{"formula": "titanium(II) selenide", "sg": "P63/mmc", "case": "biaxially strained by +1.2% in the (0001) plane", "xc": "GGA-PBEsol", "strain normal to the (0001) plane [%]": -0.878}
{"formula": "Ga6P5As", "sg": "P3m1", "case": "+2% biaxial strain in the (0001) plane", "xc": "GGA-PBE", "strain normal to the (0001) plane [%]": -0.662}
{"formula": "Li2Ni3NbO8", "sg": "P63mc", "case": "biaxially strained by -1.5% in the (0001) plane", "xc": "GGA-PBE", "strain normal to the (0001) plane [%]": 1.325}
{"formula": "scandium monoselenide", "sg": "P-3m1", "case": "biaxially strained by -1% in the (0001) plane", "xc": "PBE+D3(BJ)", "strain normal to the (0001) plane [%]": 0.751}
{"formula": "Al4HfZrC5", "sg": "R3m", "case": "+0.8% biaxial strain in the (0001) plane", "xc": "GGA-PBE", "strain normal to the (0001) plane [%]": -0.341}
{"formula": "GaAl2N3", "sg": "P3m1", "case": "biaxially strained by -2% in the (0001) plane", "xc": "GGA-PBE", "strain normal to the (0001) plane [%]": 0.986}
{"formula": "CaAgGe", "sg": "P-62m", "case": "biaxially strained by +1% in the (0001) plane", "xc": "r²SCAN", "strain normal to the (0001) plane [%]": -0.836}
{"formula": "Sc5Al2N7", "sg": "R-3m", "case": "biaxially strained by +1.5% in the (0001) plane", "xc": "GGA-PBE", "strain normal to the (0001) plane [%]": -0.552}
{"formula": "LaNdO3", "sg": "P3m1", "case": "biaxially strained by -0.5% in the (0001) plane", "xc": "GGA-PBE", "strain normal to the (0001) plane [%]": 0.564}
{"formula": "ScIn2AlO6", "sg": "R3", "case": "-1.2% biaxial strain in the (0001) plane", "xc": "GGA-PBEsol", "strain normal to the (0001) plane [%]": 1.124}
{"formula": "ZrHf2S4Se2", "sg": "P3m1", "case": "biaxially strained by -1% in the (0001) plane", "xc": "PBE+D3(BJ)", "strain normal to the (0001) plane [%]": 0.391}
{"formula": "ScCdInO4", "sg": "R3m", "case": "biaxially strained by +1.6% in the (0001) plane", "xc": "GGA-PBEsol", "strain normal to the (0001) plane [%]": -1.342}
{"formula": "beta-Ge3N4", "sg": "P63/m", "case": "+0.5% biaxial strain in the (0001) plane", "xc": "GGA-PBEsol", "strain normal to the (0001) plane [%]": -0.240}
{"formula": "Na2PdC2", "sg": "P-3m1", "case": "biaxially strained by +1.2% in the (0001) plane", "xc": "GGA-PBEsol", "strain normal to the (0001) plane [%]": -0.103}
{"formula": "InGa3TeSe3", "sg": "P3m1", "case": "biaxially strained by +1.5% in the (0001) plane", "xc": "PBE+D3(BJ)", "strain normal to the (0001) plane [%]": -0.903}
{"formula": "Fe2Co4InAl", "sg": "R-3m", "case": "biaxially strained by +1.2% in the (0001) plane", "xc": "GGA-PBEsol", "strain normal to the (0001) plane [%]": -0.815}
{"formula": "AgCrSeTe", "sg": "R3m", "case": "biaxially strained by -1.5% in the (0001) plane", "xc": "GGA-PBEsol", "strain normal to the (0001) plane [%]": 2.378}
{"formula": "Cd4S2SeTe", "sg": "R3m", "case": "biaxially strained by +1% in the (0001) plane", "xc": "GGA-PBEsol", "strain normal to the (0001) plane [%]": -0.889}
{"formula": "Ge3Si5C5Sn3", "sg": "R3m", "case": "biaxially strained by +1.5% in the (0001) plane", "xc": "GGA-PBE", "strain normal to the (0001) plane [%]": -0.533}
{"formula": "Cd8Se5Te3", "sg": "P3m1", "case": "biaxially strained by -2% in the (0001) plane", "xc": "GGA-PBEsol", "strain normal to the (0001) plane [%]": 1.852}
{"formula": "Zn3InAlO6", "sg": "R3m", "case": "biaxially strained by -3% in the (0001) plane", "xc": "GGA-PBEsol", "strain normal to the (0001) plane [%]": 2.553}
{"formula": "CdZnO2", "sg": "P3m1", "case": "-0.5% biaxial strain in the (0001) plane", "xc": "GGA-PBEsol", "strain normal to the (0001) plane [%]": 0.488}
{"formula": "InGa3O6", "sg": "R3", "case": "biaxially strained by +3% in the (0001) plane", "xc": "DFT-LDA", "strain normal to the (0001) plane [%]": -2.450}
{"formula": "Al8P4Sb3As", "sg": "R3m", "case": "biaxially strained by -3% in the (0001) plane", "xc": "GGA-PBEsol", "strain normal to the (0001) plane [%]": 1.702}